At the DFT-PBEsol level, BiSnPS6 [R3] shows a volume of 22 Å³/atom. According to DFT-PBEsol, Cr<sub>7</sub>Sn [I4/mmm] (remark: doubtful) has an elastic constant C13 of 112.2 GPa, an elastic constant C33 of 304.5 GPa, an elastic constant C44 of 109.6 GPa, a largest spin moment on one atom of 1.384 μB, a Poisson's ratio (Hill average) of 0.244 and a longitudinal speed of sound in a polycrystal of 6.347 km/s. At the HISS level, CH<sub>4</sub>N<sub>2</sub>Se [Pmc2<sub>1</sub>] (+1.8% [100]/[001] shear strain) shows an electron effective mass of 1.62 m_e. At the HSE06+D3 level, C<sub>16</sub>H<sub>24</sub>Cl<sub>2</sub>N<sub>2</sub>O<sub>4</sub> [P-1] (-1% (001) biaxial strain) shows a calculated band gap of 2.6 eV. According to DFT-PBEsol, GaLi<sub>3</sub>Te<sub>4</sub> [I-42m] (remark: doubtful: the cell is unstable against strain in DFT) has an elastic constant C11 of 27.28 GPa, an elastic constant C12 of 21.66 GPa, an elastic constant C13 of 19.13 GPa, an elastic constant C33 of 52.89 GPa and an elastic constant C44 of 2.27 GPa. At the r²SCAN+D3(BJ) level, S<sub>5</sub>SeW<sub>3</sub> [P3m1] shows an electron effective mass of 0.43 m_e. At the GFN1-xTB (tight binding) level, AlAsIn<sub>2</sub>P<sub>2</sub> [P3m1] (+1.6% (0001) biaxial strain) shows a volume of 25 Å³/atom. At the HSE03 level, FeNiPd<sub>2</sub> [P4/mmm] (-1% (001) biaxial strain) shows a density of states within about 0.2 eV of the Fermi level of 0.488 states/eV per atom, a spin polarisation near the Fermi level of -54.18 % and a largest spin moment on one atom of 3.689 μB.